Simulation summary

compound; space group; system; theory; result
Ta2Nb3VN6; P3m1; P3m1 order with 0% unlike pairs; BLYP; density of states N(E) averaged over approximately EF ± 0.4 eV 0.148 states/eV per atom
YMn3V3Ge6; P6mm; -; PBEsol; "density of states N(E) averaged over approximately EF ± 0.4 eV 0.600 states/eV per atom; electron spin polarization in an energy window around EF 19.93 %; largest on-site spin moment 1.937 μB"
WSiC2; P3m1; P3m1 order with 25% unlike pairs; PBE; density of states N(E) averaged over approximately EF ± 0.4 eV 0.338 states/eV per atom
Ti5V3Si8; Cmmm; -; PBEsol; density of states N(E) averaged over approximately EF ± 0.4 eV 0.679 states/eV per atom